Computed values

- MoP (P-6m2), interstitial Cl, under 1 bar of Cl2, if no compound forms: r²SCAN (remark: not checked against measurements) common logarithm of the equilibrium Cl-to-host atom ratio in solid solution at 100 °C -92.6, common logarithm of the equilibrium Cl-to-host atom ratio in solid solution at 400 °C -53.7, common logarithm of the equilibrium Cl-to-host atom ratio in solid solution at 800 °C -35.7
- tetragonal niobium trialuminide (NbAl3) (#139), chlorine interstitial, HCl and H2 partial pressures of 1 bar each, compound formation neglected: RPBE on rescaled r2SCAN geometries (remark: not checked against measurements) common logarithm of the equilibrium Cl-to-host atom ratio in solid solution at 100 °C -86.8, common logarithm of the equilibrium Cl-to-host atom ratio in solid solution at 400 °C -50.1, common logarithm of the equilibrium Cl-to-host atom ratio in solid solution at 800 °C -33.0
- hexagonal vanadium nitride (VN) (#187), chlorine interstitial, Cl pushes one N aside and takes its lattice position, HCl/H2 atmosphere at 1 bar of each gas, barring compound formation: PBEsol on rescaled r2SCAN geometries (remark: not checked against measurements; the lowest interstitial has a host atom off its site, which may take a high barrier to reach; in the undisturbed crystal it would dissolve less, bind to vacancies much more strongly and perhaps move faster; the small cell strains the interstitial, raising its energy) common logarithm of the equilibrium Cl-to-host atom ratio in solid solution at 100 °C -129.9, common logarithm of the equilibrium Cl-to-host atom ratio in solid solution at 400 °C -74.3, common logarithm of the equilibrium Cl-to-host atom ratio in solid solution at 800 °C -48.5